Computed values

formula, symmetry, method, result
Ta3IrAl2C, Fd-3m, r2SCAN meta-GGA, magnitude of CQ(Al) 2.47 MHz; highest Al NQR frequency 0.740 MHz; zz component of the C electric-field-gradient tensor in its principal axis system -0.37 ×10²¹ V/m²; EFG asymmetry parameter η at the C site 0.00
Cs2UCl7, C2/c, r2SCAN+U, energy above the convex hull 48 meV per atom; mass density 3.63 g cm⁻³
C12H32N2O20P4Sn6, P-1, r2SCAN+rVV10, 11 component of the elastic stiffness tensor in Voigt notation 39.8 GPa; 12 component of the elastic stiffness tensor in Voigt notation 18.4 GPa; 13 component of the elastic stiffness tensor in Voigt notation 15.4 GPa; 22 component of the elastic stiffness tensor in Voigt notation 53.1 GPa; 23 component of the elastic stiffness tensor in Voigt notation 21.4 GPa; 33 component of the elastic stiffness tensor in Voigt notation 35.1 GPa
Zn2Ni9Sb, P4/mmm, r2SCAN meta-GGA, zz component of the Zn electric-field-gradient tensor in its principal axis system 0.41 ×10²¹ V/m²; EFG asymmetry parameter η at the Zn site 0.00; magnitude of CQ(Zn) 1.21 MHz; highest Zn NQR frequency 0.362 MHz; zz component of the Sb electric-field-gradient tensor in its principal axis system 4.06 ×10²¹ V/m²; EFG asymmetry parameter η at the Sb site 0.00